Computed values

compound; symmetry; theory; shear modulus μ [GPa]; E-modulus [GPa]; Poisson's ratio σ; theoretical density [g/cc]; bulk modulus under hydrostatic loading [GPa]; universal elastic anisotropy (AU)
monoclinic Se1 Sr6 Te5; No. 12; r2SCAN+rVV10; 24.3; 60.0; 0.24; 4.79; 37.9; 0.92